DFT results

compound & symmetry & method & remark & total energy with respect to the I$\bar{4}$-ordered phase [meV atom⁻¹] \\
\hline
Ga4NPAs2 & Fmm2 & PBE+D3(BJ) & doubtful: it includes the strain energy of another functional's geometry & 23.84 \\
Ag2CdGeSe4 & Aem2 & PBE+D3(BJ) & - & 5.167 \\
ZnAl2Se4 & Ama2 & r²SCAN & doubtful: it includes the strain energy of another functional's geometry & 20.84 \\
ordered Sn$_{0.25}$Ge$_{0.625}$Si$_{0.125}$ & Aem2, no. 39 & GFN1-xTB (tight binding) & - & 9.068 \\
Ga$_{2}$ZnS$_{4}$ & Ama2, no. 40 & PET-OMAD-S (machine-learned potential) & - & 19.35 \\
Hg$_{2}$GeSe$_{4}$ & Ama2, no. 40 & PBE & doubtful: it includes the strain energy of another functional's geometry & 82.02 \\
ordered ZnS$_{0.25}$Se$_{0.5}$Te$_{0.25}$ & Fmm2, no. 42 & PBE & - & -6.204 \\
ordered InP$_{0.25}$As$_{0.25}$Sb$_{0.5}$ & Aem2, no. 39 & PBE0 & doubtful: it includes the strain energy of another functional's geometry & 1.577 \\
Al$_{2}$GaBN$_{4}$ & I$\bar{4}$2m, no. 121 & PBE+D3(BJ) & doubtful: it includes the strain energy of another functional's geometry & -30.94 \\
ordered MgSn$_{0.5}$Si$_{0.5}$N$_{2}$ & I$\bar{4}$2m, no. 121 & MACE-MPA-0 (machine-learned potential) & - & 20.13 \\
CdAg$_{2}$SiSe$_{4}$ & Fmm2, no. 42 & PBEsol & - & 8.708 \\
InGaAl2N4 & P1 & PBE & - & 5.819 \\
SnHfSrBaO$_{6}$ & P4/n, no. 85 & r²SCAN & - & -2.265 \\
Ag2MgSiTe4 & Fmm2, orthorhombic & PBEsol & - & 5.832 \\
Ag2MgGeS4 & Fmm2 & MACE-MPA-0+D3(BJ) (machine-learned potential) & - & 19.50 \\
SnTiSrBaO$_{6}$ & P4/nmm, no. 129 & MACE-MPA-0 (machine-learned potential) & doubtful: the cells may differ in a second way, such as a distortion that only some of them made, so their differences needn't come from the stated change & -6.064 \\
Ga$_{2}$HgS$_{4}$ & Aem2, no. 39 & HSE06 & doubtful: it includes the strain energy of another functional's geometry & 27.78 \\
Ga$_{2}$CdSe$_{4}$ & Aem2, no. 39 & PBEsol & - & 17.32 \\
Ag$_{2}$MgSiS$_{4}$ & P1, no. 1 & optB88-vdW & doubtful: it includes the strain energy of another functional's geometry & 25.83 \\
Ga$_{2}$ZnSe$_{4}$ & Ama2, no. 40 & PBEsol & - & 16.40 \\
In$_{2}$CdTe$_{4}$ & Ama2, no. 40 & r²SCAN & - & 15.16 \\
ordered AgGa$_{0.5}$Al$_{0.5}$S$_{2}$ & Ama2, no. 40 & LDA & doubtful: it includes the strain energy of another functional's geometry & 90.67 \\
In$_{2}$CuAgSe$_{4}$ & Ama2, no. 40 & HSE06 & doubtful: it includes the strain energy of another functional's geometry & 44.08 \\
Ga$_{2}$ZnTe$_{4}$ & Aem2, no. 39 & PBE+D3 & - & 11.41 \\
ordered Na$_{0.5}$Li$_{0.5}$GaTe$_{2}$ & I$\bar{4}$2m, no. 121 & PW91 & doubtful: it includes the strain energy of another functional's geometry & 39.82 \\
SnZnAu2Se4 & Ama2, orthorhombic & LDA & doubtful: it includes the strain energy of another functional's geometry & 47.31 \\
Sc$_{2}$CdS$_{4}$ & Aem2, no. 39 & HSE06 & doubtful: it includes the strain energy of another functional's geometry & 14.39 \\
ordered In$_{0.5}$Ga$_{0.25}$Al$_{0.25}$N & I$\bar{4}$2m, no. 121 & PBE & - & 32.66 \\
Cu2ZnSnSe4 & Aem2 & PET-OMat-S (machine-learned potential) & - & 54.30 \\